{"compound": "wolframite-type GaTaO₄", "method": "HISS+SOC", "calculated direct band gap [eV]": 6.263}